DFT results

At the r²SCAN level, CoNi2Ga7 (space group I4/mmm) (spin-orbit: if heavy) shows a logarithmic moment ω_log of the Eliashberg spectral function at the r2SCAN level, after any spin-orbit correction of 14.4 meV, a clean-limit London penetration depth (r2SCAN, with any spin-orbit correction) of 67 nm, a coherence length ξ of the defect-free superconductor from r2SCAN, with any correction for spin-orbit interaction of 142 nm, a relative width of the superconducting gap distribution on the Fermi surface in r2SCAN, with any spin-orbit coupling correction of 25 % and a r2SCAN λ⟨ω²⟩ with spin-orbit correction where applied of 185 meV².